Calculated properties

one-shot HSE06 on r²SCAN+rVV10 orbitals and geometries gives free-standing GeO2 in the rutile structure (P42/mnm, (110) slab, thickness = 6 cation layers) (2×1 cell, bare, 2 Sc and 1 V_O per 36 Å² cell with Sc substituted for Ge, dopants in the outermost cation layer) (remark: the same calculation in r2SCAN+rVV10 missed its lab check) a Sc segregation energy relative to the central layer of the film, negative for favorable segregation of -1.283 eV per Sc.